Simulation summary

Crystal	System	Method	Remark	Singlet–triplet splitting ΔEST (singlet minus triplet, no ZPE) [eV]
gaseous PdI⁺	triplet, cation of: palladium monoiodide	PBE0-D3(BJ)//ωB97X-D3(BJ)	the singlet is spin-contaminated, so the true gap is probably about twice this; a ground state's spin is unsure	0.10
gaseous NbBr3	name: niobium tribromide	B2GP-PLYP-D3(BJ)//ωB97X-D3(BJ)	the singlet is spin-contaminated, so the true gap is probably about twice this	0.22
gaseous TaCl(NMe2)⁻	triplet, anion of: chloro(dimethylamido)tantalum	ωB97M-V//ωB97X-D3(BJ)	the singlet is spin-contaminated, so the true gap is probably about twice this; a ground state's spin is unsure	0.32
gaseous Ni(EtCp)H	name: (ethylcyclopentadienyl)hydridonickel	ωB97M-V//ωB97X-D3(BJ)	the singlet is spin-contaminated, so the true gap is probably about twice this	0.41
gaseous Mo(CO)2	name: dicarbonylmolybdenum	ωB97M-V//ωB97X-D3(BJ)	the singlet is spin-contaminated, so the true gap may differ much; a ground state's spin is unsure	0.13
gaseous Ti(NMe2)3⁻	triplet, anion of: tris(dimethylamido)titanium	r2SCAN-D4//ωB97X-D3(BJ)	the singlet is spin-contaminated, so the true gap may differ much; a ground state's spin is unsure	0.10
gaseous Hf(MeCp)⁻	triplet, anion of: (methylcyclopentadienyl)hafnium	r2SCAN-D4//ωB97X-D3(BJ)	a ground state's spin is unsure; more diffuse functions might bind the anion more	0.32
gaseous MoSCl3⁻	triplet, anion of: trichlorosulfidomolybdenum	PBE0-D3(BJ)//ωB97X-D3(BJ)	the singlet is spin-contaminated, so the true gap is probably about twice this	0.32
gaseous TiF2	name: titanium difluoride	PBE0-D3(BJ)//ωB97X-D3(BJ)	the singlet is spin-contaminated, so the true gap is probably about twice this	0.42
gaseous Ru(dmae)2	name: bis(2-dimethylaminoethoxo)ruthenium	ωB97M-V//ωB97X-D3(BJ)	the singlet is spin-contaminated, so the true gap may differ much; a ground state's spin is unsure	0.09
gaseous RhCl(OH)⁺	triplet, cation of: chloro(hydroxo)rhodium	B2GP-PLYP-D3(BJ)//ωB97X-D3(BJ)	the singlet is spin-contaminated, so the true gap may differ much	0.20
gaseous MoMe3⁺	triplet, cation of: trimethylmolybdenum	B2GP-PLYP-D3(BJ)//ωB97X-D3(BJ)	the singlet is spin-contaminated, so the true gap is probably about twice this	0.22
gaseous Ni(O)H⁻	triplet, anion of: hydridooxonickel	r2SCAN-D4//ωB97X-D3(BJ)	the singlet is spin-contaminated, so the true gap is probably about twice this	0.44
gaseous WOBr⁺	triplet, cation of: bromooxotungsten	ωB97M-V//ωB97X-D3(BJ)	the singlet is spin-contaminated, so the true gap is probably about twice this	0.28
gaseous TaBr2⁻	triplet, anion of: tantalum dibromide	B2GP-PLYP-D3(BJ)//ωB97X-D3(BJ)	the singlet is spin-contaminated, so the true gap is probably about twice this; a ground state's spin is unsure	0.21
gaseous TaFCl⁻	triplet, anion of: chlorofluorotantalum	B2GP-PLYP-D3(BJ)//ωB97X-D3(BJ)	the singlet is spin-contaminated, so the true gap is probably about twice this; a ground state's spin is unsure	0.21
gaseous MoOCl(NH2)	name: amidochlorooxomolybdenum	r2SCAN-D4//ωB97X-D3(BJ)	the singlet is spin-contaminated, so the true gap may differ much; a ground state's spin is unsure	0.09
gaseous AlS⁺	triplet, cation of: aluminium monosulfide	PBE0-D3(BJ)//ωB97X-D3(BJ)	the singlet is spin-contaminated, so the true gap is probably about twice this	0.11
gaseous TaH2Cl	name: chlorodihydridotantalum	ωB97M-V//ωB97X-D3(BJ)	the singlet is spin-contaminated, so the true gap is probably about twice this	0.21
gaseous MoH2F2	name: difluorodihydridomolybdenum	PBE0-D3(BJ)//ωB97X-D3(BJ)	the singlet is spin-contaminated, so the true gap may differ much; a ground state's spin is unsure	0.21
gaseous ZrF(NH2)	name: amidofluorozirconium	ωB97M-V//ωB97X-D3(BJ)	the singlet is spin-contaminated, so the true gap may differ much; a ground state's spin is unsure	0.00
gaseous Ir(PH3)⁻	triplet, anion of: (phosphine)iridium	ωB97M-V//ωB97X-D3(BJ)	the singlet is spin-contaminated, so the true gap is probably about twice this; a ground state's spin is unsure	0.07
gaseous PdOF⁻	triplet, anion of: fluorooxopalladium	B2GP-PLYP-D3(BJ)//ωB97X-D3(BJ)	the singlet is spin-contaminated, so the true gap is probably about twice this	0.31
gaseous IrF6⁻	triplet, anion of: iridium hexafluoride	B2GP-PLYP-D3(BJ)//ωB97X-D3(BJ)	the singlet is spin-contaminated, so the true gap is probably about twice this	0.32